DFT results

A C atom (in C3H8N; bonded to 2 H, N and C) of the adsorbed product of the step Hf(NEtMe)4 → Hf(NEtMe)3* + NEtMe* on bare w-ZnO(10-10) (adsorbed at an areal density of 0.75/nm²) was studied in r2SCAN ΔSCF on r2SCAN+rVV10 geometries (remark: its lab check passed, but had no case like this; the product may have lower forms), where its core-level C 1s binding energy (from the vacuum level of the adsorbate-free surface, calibrated to one measured line) equals 290.15 eV.

Within r2SCAN ΔSCF on r2SCAN+rVV10 geometries, a C atom (in C3H9Si; bonded to 3 H and Si, and to W of the surface; one of 2 alike) of reacted SiHMe3 (split into C3H9Si (on W) and H (on W)) on adsorbate-free W(110) (adsorbed at an areal density of 0.88/nm²) (remark: its lab check passed, but had no case like this; other products may be lower) is found to have a core-level C 1s binding energy (from the Fermi level, calibrated to one measured line) of 283.86 eV.

A C atom (bonded to 3 H and C; one of 6 alike) of gaseous triisopropylaluminium (Al(iPr)3) (isolated molecule) was studied in PBEsol ΔSCF on r2SCAN+rVV10 geometries (remark: its lab check passed, but lacked some of these elements), where its core-level C 1s binding energy (from the vacuum level, calibrated to one measured line) equals 290.21 eV and its core-level C 1s binding-energy shift (relative to C bonded to 4 H in gaseous CH4) equals -0.63 eV.

Within PBEsol ΔSCF on r2SCAN+rVV10 geometries, a C atom (in C4H14N3Zr; bonded to 3 H and N; one of 4 alike) of the adsorbed product of the step O-Zr(NMe2)3* + NH3 → O-Zr(NH2)(NMe2)2* + HNMe2 (earlier: Zr(NMe2)4 binds at O-H and loses NMe2 as HNMe2) on low-cristobalite SiO2 (101) facet terminated by single silanols at 4.9/nm² (adsorbed at an areal density of 0.61/nm²) (remark: its lab check passed, but had no case like this; the product may have lower forms) is found to have a core-level C 1s binding energy (from the vacuum level of the adsorbate-free surface, calibrated to one measured line) of 290.74 eV.

A C atom (bonded to 3 H and C; one of 2 alike) of intact adsorbed ZnEt2 on pristine RuAl(110) (adsorbed at an areal density of 1.00/nm²) was studied in RPBE ΔSCF on r2SCAN+rVV10 geometries (remark: its lab check passed, but had no case like this; at best metastable, as a reacted form is lower), where its core-level C 1s binding energy (from the Fermi level, calibrated to one measured line) equals 284.42 eV.

Within PBEsol ΔSCF on r2SCAN+rVV10 geometries, a C atom (bonded to 2 H, O and C; one of 4 alike) of gaseous tetraethoxohafnium (Hf(OEt)4) (single molecule in vacuum) (remark: its lab check passed, but lacked some of these elements) is found to have a core-level C 1s binding energy (from the vacuum level, calibrated to one measured line) of 291.81 eV and a core-level C 1s binding-energy shift (relative to C bonded to 4 H in gaseous CH4) of 0.97 eV.

Within PBEsol ΔSCF on r2SCAN+rVV10 geometries, a C atom (bonded to 3 H and C; one of 2 alike) of intact adsorbed tricarbonyl(2,3-dimethylbutadiene)ruthenium on (2×2)-O/Ru(0001) (0.25 ML, hcp hollow) (adsorbed at an areal density of 0.99/nm²) (remark: its lab check passed, but had no case like this; at best metastable, as a reacted form is lower; the hole is probably overscreened in this small cell) is found to have a core-level C 1s binding energy (from the Fermi level, calibrated to one measured line) of 284.94 eV.

Within HSE06 ΔSCF on r2SCAN+rVV10 geometries, a C atom (in CH3In; bonded to 3 H and In) of reacted InMe3 (split into CH3In (on Si) and 2 × CH3 (on Si)) on Si(100)-(2×1), with one H on each dimer atom (coverage 0.85 per nm²) (remark: its lab check passed, but had no case like this; other products may be lower) is found to have a core-level C 1s binding energy (from the vacuum level of the adsorbate-free surface, calibrated to one measured line) of 288.34 eV.

A C atom (in C4H4S; bonded to H and 2 C, and to Mo of the surface; C-C 1.43 Å, C-surface Mo 2.59 Å) of reacted thiophene (rearranged) on adsorbate-free Mo(110) (adsorbed at an areal density of 0.89/nm²) was studied in RPBE ΔSCF on r2SCAN+rVV10 geometries (remark: its lab check passed, but had no case like this; other products may be lower), where its core-level C 1s binding energy (from the Fermi level, calibrated to one measured line) equals 284.53 eV.

Within RPBE ΔSCF on r2SCAN+rVV10 geometries, a C atom (bonded to 3 H and N; one of 6 alike) of intact adsorbed HfCp(NMe2)3 on pristine NiAl(110) (adsorbed at an areal density of 1.08/nm²) (remark: its lab check passed, but had no case like this; the hole is probably overscreened in this small cell) is found to have a core-level C 1s binding energy (from the Fermi level, calibrated to one measured line) of 285.76 eV.

A C atom (bonded to H, N and C; one of 2 alike) of gaseous 1,4-di-tert-butyl-1,4-diazabutadiene (tBu-dad) (single molecule in vacuum) was studied in HSE06 ΔSCF on r2SCAN+rVV10 geometries, where its core-level C 1s binding energy (from the vacuum level, calibrated to one measured line) equals 291.25 eV and its core-level C 1s binding-energy shift (relative to C bonded to 4 H in gaseous CH4) equals 0.41 eV.

A C atom (in CH3; bonded to 3 H, and to Ir of the surface; one of 2 alike) of reacted GaMe3 (split into CH3Ga (on Ir) and 2 × CH3 (on Ir)) on (2×2)-O_fcc/Ir(111) at θ_O = 0.25 (adsorbed at an areal density of 0.98/nm²) was studied in PBEsol ΔSCF on r2SCAN+rVV10 geometries (remark: its lab check passed, but had no case like this; other products may be lower), where its core-level C 1s binding energy (from the Fermi level, calibrated to one measured line) equals 282.79 eV.

A C atom (bonded to 3 H and C) of intact adsorbed BuOH on amorphous HfO2 surface with OH at an areal density of 6.7 nm⁻² (adsorbed at an areal density of 0.84/nm²) was studied in PBEsol ΔSCF on r2SCAN+rVV10 geometries (remark: its lab check passed, but had no case like this; one small patch, and a learned potential made the glass), where its core-level C 1s binding energy (from the vacuum level of the adsorbate-free surface, calibrated to one measured line) equals 289.46 eV.

Within r2SCAN ΔSCF on r2SCAN+rVV10 geometries, a C atom (in C2H3O2; bonded to 3 H and C) of reacted acetic acid (split into C2H3O2 (on Zr) and H (on O)) on OH-terminated m-ZrO2(-111) (4.5 bridging OH nm⁻²) (adsorbed at an areal density of 0.75/nm²) (remark: its lab check passed, but had no case like this; other products may be lower) is found to have a core-level C 1s binding energy (from the vacuum level of the adsorbate-free surface, calibrated to one measured line) of 290.09 eV.

A C atom (in CH3Zn; bonded to 3 H and Zn) of reacted ZnMe2 (split into CH3Zn (on O) and CH3 (on In)) on bare amorphous InGaZnO4 (coverage 0.86 per nm²) was studied in HSE06 ΔSCF on r2SCAN+rVV10 geometries (remark: its lab check passed, but had no case like this; one small patch, and a learned potential made the glass; other products may be lower), where its core-level C 1s binding energy (from the vacuum level of the adsorbate-free surface, calibrated to one measured line) equals 288.80 eV.

Within RPBE ΔSCF on r2SCAN+rVV10 geometries, a C atom (bonded to 2 H, C and I) of intact adsorbed EtI on pristine TiN(100) (adsorbed at an areal density of 0.86/nm²) (remark: its lab check passed, but had no case like this) is found to have a core-level C 1s binding energy (from the Fermi level, calibrated to one measured line) of 285.08 eV.

Within RPBE ΔSCF on r2SCAN+rVV10 geometries, a C atom (bonded to H and 3 F) of intact adsorbed CHF3 on bare C54-TiSi2(001) (coverage 0.64 per nm²) (remark: its lab check passed, but had no case like this; the thin slab distorts; the surface is metastable, as it has a lower form) is found to have a core-level C 1s binding energy (from the Fermi level, calibrated to one measured line) of 292.32 eV.

A C atom (bonded to 3 H and C) of intact adsorbed acetic acid on pristine α-Al2O3(0001) (adsorbed at an areal density of 0.73/nm²) was studied in PBEsol ΔSCF on r2SCAN+rVV10 geometries (remark: at best metastable, as a reacted form is lower), where its core-level C 1s binding energy (from the vacuum level of the adsorbate-free surface, calibrated to one measured line) equals 291.13 eV.

Within r2SCAN ΔSCF on r2SCAN+rVV10 geometries, a C atom (bonded to 3 H and Si) of intact adsorbed SiH3Me on bare Cu(111) (coverage 1.14 per nm²) (remark: its lab check passed, but had no case like this) is found to have a core-level C 1s binding energy (from the Fermi level, calibrated to one measured line) of 284.01 eV.

Within PBEsol ΔSCF on r2SCAN+rVV10 geometries, a C atom (in C4H8O; bonded to 3 H and C) of reacted butanal (turned into C4H10NO (with NH2 from the slab, on Si)) on β-Si3N4 (0001) with surface densities of 6.0 nm⁻² for NH2 and 6.0 nm⁻² for NH (adsorbed at an areal density of 0.67/nm²) (remark: its lab check passed, but had no case like this; other products may be lower) is found to have a core-level C 1s binding energy (from the vacuum level of the adsorbate-free surface, calibrated to one measured line) of 289.58 eV.

A C atom (in C9H21O6Ti; bonded to 2 O and 2 C) of the adsorbed product of the step O-Ti(OiPr)3* + O3 → O-Ti(OiPr)2(OCMe2-OOOH)* (earlier: Ti(OiPr)4 binds at O-H and loses OiPr as iPrOH) on hydroxylated anatase TiO2(001) surface (4.7 terminal OH/nm²) (adsorbed at an areal density of 0.78/nm²) was studied in r2SCAN ΔSCF on r2SCAN+rVV10 geometries (remark: its lab check passed, but had no case like this; the real surface's full reconstruction is left out; the product may have lower forms), where its core-level C 1s binding energy (from the vacuum level of the adsorbate-free surface, calibrated to one measured line) equals 293.16 eV.

A C atom (bonded to H and 2 C; one of 3 alike) of gaseous tris(acetylacetonato)cobalt (Co(acac)3) (single molecule in vacuum) was studied in RPBE ΔSCF on r2SCAN+rVV10 geometries, where its core-level C 1s binding energy (from the vacuum level, calibrated to one measured line) equals 289.04 eV and its core-level C 1s binding-energy shift (relative to C bonded to 4 H in gaseous CH4) equals -1.80 eV.

Within HSE06 ΔSCF on r2SCAN+rVV10 geometries, a C atom (bonded to 3 H and Si; one of 3 alike) of gaseous hydroxytrimethylsilane (SiMe3(OH)) (isolated molecule) is found to have a core-level C 1s binding energy (from the vacuum level, calibrated to one measured line) of 289.91 eV and a core-level C 1s binding-energy shift (relative to C bonded to 4 H in gaseous CH4) of -0.93 eV.

A C atom (in CH3; bonded to 3 H, and to Si of the surface) of reacted GaMe3 (split into C2H6Ga (on Ge) and CH3 (on Si)) on Si0.5Ge0.5(100)(2×1) surface with one hydrogen atom bonded to each end of every dimer (adsorbed at an areal density of 0.82/nm²) was studied in PBEsol ΔSCF on r2SCAN+rVV10 geometries (remark: its lab check passed, but had no case like this; one random arrangement of the alloy; other products may be lower), where its core-level C 1s binding energy (from the vacuum level of the adsorbate-free surface, calibrated to one measured line) equals 289.03 eV.

A C atom (in CH3; bonded to 3 H, and to 2 Rh of the surface) of reacted AlMe2Cl (split into CH3AlCl (on Rh) and CH3 (on Rh)) on adsorbate-free Rh(111) (adsorbed at an areal density of 1.01/nm²) was studied in RPBE ΔSCF on r2SCAN+rVV10 geometries (remark: its lab check passed, but had no case like this; other products may be lower), where its core-level C 1s binding energy (from the Fermi level, calibrated to one measured line) equals 283.86 eV.

Within r2SCAN ΔSCF on r2SCAN+rVV10 geometries, a C atom (in CH3; bonded to 3 H, and to Si of the surface) of reacted ZnMe2 (split into CH3Zn (on Ni and Si) and CH3 (on Si)) on bare NiSi(010), in the setting Pnma, whose b is the shortest axis (coverage 0.89 per nm²) (remark: its lab check passed, but had no case like this; the thin slab distorts; the surface is metastable, as it has a lower form; other products may be lower) is found to have a core-level C 1s binding energy (from the Fermi level, calibrated to one measured line) of 283.50 eV.

Within PBEsol ΔSCF on r2SCAN+rVV10 geometries, a C atom (in C4H10Ga; bonded to 2 H, C and Ga; one of 2 alike) of reacted GaEt3 (split into C4H10Ga (on Co and Si) and C2H5 (on Si)) on bare CoSi2(111), ending in a Si-Co-Si trilayer (coverage 0.91 per nm²) (remark: its lab check passed, but had no case like this; other products may be lower) is found to have a core-level C 1s binding energy (from the Fermi level, calibrated to one measured line) of 283.10 eV.

A C atom (bonded to 3 H and N; the lower in binding energy of 2 such) of gaseous N,N'-dimethylacetamidine (HMe-amd) (isolated molecule) was studied in r2SCAN ΔSCF on r2SCAN+rVV10 geometries, where its core-level C 1s binding energy (from the vacuum level, calibrated to one measured line) equals 290.86 eV, its core-level C 1s binding-energy shift (relative to C bonded to 4 H in gaseous CH4) equals 0.02 eV, its initial-state part of the C 1s shift (relative to C bonded to 4 H in gaseous CH4) equals 0.65 eV and its final-state (screening) part of the C 1s shift (relative to C bonded to 4 H in gaseous CH4) equals -0.63 eV.

Within PBEsol ΔSCF on r2SCAN+rVV10 geometries, a C atom (bonded to H, O and C) of gaseous benzaldehyde (single molecule in vacuum) is found to have a core-level C 1s binding energy (from the vacuum level, calibrated to one measured line) of 292.98 eV and a core-level C 1s binding-energy shift (relative to C bonded to 4 H in gaseous CH4) of 2.14 eV.

Within r2SCAN ΔSCF on r2SCAN+rVV10 geometries, a C atom (bonded to O and Mn; one of 3 alike) of gaseous tricarbonyl(methylcyclopentadienyl)manganese (Mn(MeCp)(CO)3) (single molecule in vacuum) (remark: its lab check passed, but lacked some of these elements) is found to have a core-level C 1s binding energy (from the vacuum level, calibrated to one measured line) of 292.56 eV, a core-level C 1s binding-energy shift (relative to C bonded to 4 H in gaseous CH4) of 1.72 eV, an initial-state part of the C 1s shift (relative to C bonded to 4 H in gaseous CH4) of 3.22 eV and a final-state (screening) part of the C 1s shift (relative to C bonded to 4 H in gaseous CH4) of -1.50 eV.